Simulation summary

[rSCAN] MgCu₂SnSe₂S₂ in P2, no. 3, m/n superlattice, m = 1, n = 1 (remark: doubtful: it includes the strain energy of another functional's geometry): formation energy = -0.7 eV per atom
[mBEEF] TaMn2B in Cmcm (remark: doubtful: it includes the strain energy of another functional's geometry): formation energy = -0.3 eV per atom
[r²SCAN] strontium silver bismuth selenide SrAgBiSe₃ in P2₁/m, no. 11: formation energy = -1.0 eV per atom
[MS1] iridium silicide Ir₂Si in Pnma, no. 62 (remark: doubtful: it includes the strain energy of another functional's geometry): formation energy = -0.4 eV per atom